r²SCAN+rVV10 and r²SCAN gives MgCdTeSe (Cc) (remark: signs depend on the cell's orientation) a piezoelectric stress coefficient (e31) of 0.16 C/m², a piezoelectric stress coefficient (e32) of -0.16 C/m², a piezoelectric stress coefficient (e33) of 0.00 C/m² and a piezoelectric stress coefficient (e35) of 0.01 C/m².

r2SCAN meta-GGA predicts that InAlN2 (I-42d) (remark: signs depend on the cell's orientation) has a piezoelectric stress coefficient (e14) of 0.59 C/m² and a piezoelectric stress coefficient (e36) of 0.63 C/m².

r²SCAN+rVV10 and r²SCAN predicts that Cd<sub>3</sub>HgTe<sub>4</sub> (P-43m) (remark: signs depend on the cell's orientation) has a piezoelectric stress coefficient (e14) of 0.09 C/m².

r²SCAN+rVV10 and r²SCAN gives Ba<sub>4</sub>Ga<sub>4</sub>Se<sub>12</sub>Sn (P-42<sub>1</sub>c) (remark: signs depend on the cell's orientation) a piezoelectric stress coefficient (e14) of 0.04 C/m² and a piezoelectric stress coefficient (e36) of -0.18 C/m².

r²SCAN+rVV10 and r²SCAN predicts that InSbSe (Cm) (remark: signs depend on the cell's orientation) has a piezoelectric stress coefficient (e31) of -0.02 C/m², a piezoelectric stress coefficient (e32) of -0.04 C/m², a piezoelectric stress coefficient (e33) of -0.13 C/m² and a piezoelectric stress coefficient (e35) of -0.08 C/m².

r²SCAN+rVV10 and r²SCAN predicts that lead monoxide (Pmn2<sub>1</sub>) (remark: signs depend on the cell's orientation) has a piezoelectric stress coefficient (e15) of -3.65 C/m², a piezoelectric stress coefficient (e24) of 0.05 C/m², a piezoelectric stress coefficient (e31) of -1.75 C/m², a piezoelectric stress coefficient (e32) of -0.19 C/m² and a piezoelectric stress coefficient (e33) of -4.25 C/m².

r2SCAN meta-GGA predicts that CuGaSe<sub>4</sub>Si (I-4) (remark: signs depend on the cell's orientation) has a piezoelectric stress coefficient (e14) of 0.02 C/m², a piezoelectric stress coefficient (e15) of 0.02 C/m², a piezoelectric stress coefficient (e31) of 0.06 C/m² and a piezoelectric stress coefficient (e36) of 0.10 C/m².

r2SCAN meta-GGA predicts that K<sub>2</sub>O<sub>9</sub>Si<sub>3</sub>Ti (R3) (remark: signs depend on the cell's orientation) has a piezoelectric stress coefficient (e11) of -0.36 C/m², a piezoelectric stress coefficient (e14) of -0.03 C/m², a piezoelectric stress coefficient (e15) of 0.25 C/m², a piezoelectric stress coefficient (e22) of -0.10 C/m², a piezoelectric stress coefficient (e31) of 0.43 C/m² and a piezoelectric stress coefficient (e33) of -0.47 C/m².